We ran LC-ωPBE-D3(BJ)/SMD//B3LYP-D4 on hydrolysis of the Ge–Si bond in the SiGe cluster model GeH2(SiH3)-SiH3 by H2O in aqueous solution (6 further explicit waters, in pure water, direct path with no adduct) (remark: this method missed its lab check; in ωB97M-V/SMD it lies below a neighboring minimum, so is no barrier from that side) and found that its Gibbs energy of the second transition state relative to the separated reactants (2 H transfers, 25 °C) is 185.0 kJ/mol. When the aqueous H2O2 + NH3 oxidation of the Si–H bond of SiH–H on the edge of a Si₁₀ cage (H-capped cluster model of Si(100)) (3 further explicit waters, etchant at 1 mol/L, its parts already together, multistep oxidation) is calculated with ωB97M-V/SMD//B3LYP-D4 (remark: this method missed its lab check; probably too high, as this functional overestimates saddles with a long O-O bond), the Gibbs energy of the second transition state relative to the separated reactants (H-O forms, Si-H breaks, O-O breaks and H transfer, 25 °C) is 108.8 kJ/mol. When the cleavage of the Si–O bond in Si(OH)3-OH by aqueous HF2⁻ (6 further explicit waters, etchant at 1 mol/L, associative path) is calculated with ωB97M-V/SMD//B3LYP-D4 (remark: this method missed its lab check; in ωB97M-V/SMD it lies below a neighboring minimum, so is no barrier from that side), the Gibbs energy of the second transition state relative to the separated reactants (H transfer, 25 °C) is 38.7 kJ/mol. When Si–Br bond scission by HF2⁻(aq) in the Si(SiH3)3–Br cluster representing a halogen-etched Si surface (1 further explicit water, etchant at 1 mol/L, associative path) is calculated with LC-ωPBE-D3(BJ)/SMD//B3LYP-D4 (remark: this method missed its lab check; no saddle was found, so a constrained structure stands in for it; with so few waters the separated reactants lie too high, so the etchant seems too reactive), the Gibbs energy of the second transition state relative to the separated reactants (Si-Br breaks, 25 °C) is 1.1 kJ/mol. When the reaction in water in which HF, acting with HCl, cleaves the Si–O bond of a Si(OSiH3)(OH)F-OSiH3 cluster used to model SiO2 (3 further explicit waters, etchant at 1 mol/L, its parts already together, associative path) is calculated with LC-ωPBE-D3(BJ)/SMD//B3LYP-D4 (remark: this method missed its lab check; in ωB97M-V/SMD it lies below a neighboring minimum, so is no barrier from that side), the Gibbs energy of the second transition state relative to the separated reactants (H transfer, 25 °C) is 40.4 kJ/mol. When H3O⁺-promoted acid hydrolysis of the Si–N bond at the SiF2-NH unit of the silicon nitride model ring SiF2NH(SiH2NH)3 in water (3 further explicit waters, etchant at 1 mol/L, associative path) is calculated with PBE0-D3(BJ)/SMD//B3LYP-D4 (remark: this method missed its lab check; in ωB97M-V/SMD it lies below a neighboring minimum, so is no barrier from that side), the Gibbs energy of the second transition state relative to the separated reactants (H transfer, 25 °C) is 16.6 kJ/mol. We ran DLPNO-CCSD(T)/CBS//B3LYP-D4 plus ωB97M-V/SMD solvation on the aqueous cleavage of the Si-Ge bond of Si(GeH3)(OH)2-GeH3 (a cluster model of SiGe) by F⁻ (no further explicit waters, etchant at 1 mol/L, associative path) (remark: this method missed its lab check; in ωB97M-V/SMD it lies below a neighboring minimum, so is no barrier from that side; with so few waters the separated reactants lie too high, so the etchant seems too reactive) and found that its Gibbs energy of the second transition state relative to the separated reactants (Si-Ge breaks, 25 °C) is -61.8 kJ/mol. We ran ωB97M-V/SMD//B3LYP-D4 on the aqueous cleavage of the Si-O bond of Si(CH3)2(OH)-OH (a cluster model of a low-k organosilicate) by water (3 further explicit waters, in pure water, associative path) (remark: this method missed its lab check; in ωB97M-V/SMD it lies below a neighboring minimum, so is no barrier from that side) and found that its Gibbs energy of the second transition state relative to the separated reactants (H transfer, 25 °C) is 122.6 kJ/mol and its Gibbs energy of the third transition state relative to the separated reactants (H transfer, 25 °C) is 125.8 kJ/mol. When the aqueous cleavage of the Si-O bond of Si(OH)3-OCH3 (a cluster model of deposited SiO2) by water (helped by H3PO4) (3 further explicit waters, etchant at 1 mol/L, associative path) is calculated with LC-ωPBE-D3(BJ)/SMD//B3LYP-D4 (remark: this method missed its lab check; in ωB97M-V/SMD it lies below a neighboring minimum, so is no barrier from that side), the Gibbs energy of the second transition state relative to the separated reactants (Si-O breaks and H transfer, 25 °C) is 60.7 kJ/mol. We ran ωB97M-V/C-PCM//B3LYP-D4 on acidic Si–Ge hydrolysis (cluster: SiH2(OH)-GeH3, model for: SiGe, etchant: aq. H3O⁺) (3 further explicit waters, etchant at 1 mol/L, direct path with no adduct) (remark: this method missed its lab check; in ωB97M-V/SMD it lies below a neighboring minimum, so is no barrier from that side; probably too high, as the hydronium must stay beside the bond) and found that its Gibbs energy of the second transition state relative to the separated reactants (2 H transfers, 25 °C) is 121.9 kJ/mol. When the reaction Si(OH)3-Si(SiH3)3 + OH⁻ (Si-Si cleavage, aqueous, Si cluster model) (3 further explicit waters, etchant at 1 mol/L, associative path) is calculated with ωB97M-V/SMD//B3LYP-D4 (remark: this method missed its lab check; in ωB97M-V/SMD it lies below a neighboring minimum, so is no barrier from that side), the Gibbs energy of the second transition state relative to the separated reactants (Si-Si breaks, 25 °C) is 0.6 kJ/mol. When Y–O bond cleavage in YCl2(H2O)-OY(OH)2(H2O) (a cluster model of Y2O3) by H3PO4 in aqueous solution (3 further explicit waters, etchant at 1 mol/L, a path on which the metal first binds the new group) is calculated with LC-ωPBE-D3(BJ)/SMD//B3LYP-D4 (remark: this method missed its lab check; includes the metal's uptake of water; the metal may hold too few waters; forms with a further bridge, which can be much lower, were left out), the Gibbs energy of the second transition state relative to the separated reactants (Y-O forms, 25 °C) is -171.5 kJ/mol, the Gibbs energy of the second intermediate relative to the separated reactants (with the bond whole and a new group other than water on the metal, 25 °C) is -188.1 kJ/mol and the Gibbs energy of the third transition state relative to the separated reactants (H transfer, 25 °C) is -147.7 kJ/mol. When the aqueous cleavage of the Ge-H bond of GeH2(SiH3)-H (a cluster model of SiGe) by OH⁻ with N(CH3)4⁺ (3 further explicit waters, etchant at 1 mol/L, its parts already together, direct path with no adduct) is calculated with PBE0-D3(BJ)/SMD//B3LYP-D4 (remark: this method missed its lab check; in ωB97M-V/SMD it lies below a neighboring minimum, so is no barrier from that side), the Gibbs energy of the second transition state relative to the separated reactants (H transfer, 25 °C) is 99.4 kJ/mol. We ran ωB97M-V/SMD//B3LYP-D4 on the aqueous cleavage of the Si-Si bond of SiF-Si at a corner of a ten-atom cage cut from silicon and capped with H, as on a (111) face (a cluster model of silicon) by water (helped by NH3) (3 further explicit waters, etchant at 1 mol/L, associative path) (remark: this method missed its lab check; no saddle was found, so a constrained structure stands in for it) and found that its Gibbs energy of the second transition state relative to the separated reactants (Si-Si breaks, 25 °C) is 41.0 kJ/mol. We ran LC-ωPBE-D3(BJ)/SMD//B3LYP-D4 on the aqueous cleavage of the Si-O bond of Si(OH)2-O in the ring Si(OH)2O(SiH2O)4 (a cluster model of SiO2) by HF2⁻ with NH4⁺ (3 further explicit waters, etchant at 1 mol/L, its parts already together, associative path) (remark: this method missed its lab check; in ωB97M-V/SMD it lies below a neighboring minimum, so is no barrier from that side) and found that its Gibbs energy of the second transition state relative to the separated reactants (H transfer, 25 °C) is 32.9 kJ/mol. We ran LC-ωPBE-D3(BJ)/SMD//B3LYP-D4 on Ti–N bond cleavage in TiF3-NHTi(OH)3 (a cluster model of an oxidized titanium nitride surface) by H3PO4 in aqueous solution (3 further explicit waters, etchant at 1 mol/L, a path on which the metal first binds the new group) (remark: this method missed its lab check; no saddle was found, so a constrained structure stands in for it; includes the metal's uptake of water; the metal may hold too few waters; forms with a further bridge, which can be much lower, were left out) and found that its Gibbs energy of the second transition state relative to the separated reactants (Ti-N breaks, 25 °C) is -68.6 kJ/mol. When the cleavage of the Zr-O bond in ZrF3-OSi(OH)3 (a model cluster for Zr silicate) by aqueous HCl (3 further explicit waters, etchant at 1 mol/L, its parts already together, a path on which the metal first binds the new group) is calculated with PBE0-D3(BJ)/SMD//B3LYP-D4 (remark: this method missed its lab check; in ωB97M-V/SMD it lies below a neighboring minimum, so is no barrier from that side; includes the metal's uptake of water; the metal may hold too few waters; forms with a further bridge, which can be much lower, were left out), the Gibbs energy of the second transition state relative to the separated reactants (H transfer, 25 °C) is -51.2 kJ/mol. We ran LC-ωPBE-D3(BJ)/SMD//B3LYP-D4 on F⁻ attack on a Si(OSiH3)2F-OSiH3 cluster representing SiO2 with Si–O bond rupture in aqueous medium (3 further explicit waters, etchant at 1 mol/L, associative path) (remark: this method missed its lab check; no saddle was found, so a constrained structure stands in for it) and found that its Gibbs energy of the second transition state relative to the separated reactants (Si-O breaks, 25 °C) is 82.9 kJ/mol.